{"formula": "Ra2CdBi2", "sg": "Ibam", "case": "neutral Cd interstitial, 30-atom cell", "xc": "DFT-r2SCAN", "largest displacement magnitude among host-lattice atoms [Å]": 0.231}